Calculated properties

compound; space group; theory; result
cubic perovskite CsCaF3; Pm-3m; r²SCAN+rVV10; "highest zone-centre vibrational wavenumber excluding the longitudinal-optical (LO) shift 388 cm⁻¹; frequency of the most intense IR-active mode 388 cm⁻¹; IR intensity ratio I_max/ΣI 56 %; band strength A of the most intense infrared absorption 668 km/mol per formula unit; volume-normalised total infrared band strength 13.28 km/mol per Å³"
Cs2PdCl2F3; #123; r2SCAN; highest zone-centre vibrational wavenumber excluding the longitudinal-optical (LO) shift 547 cm⁻¹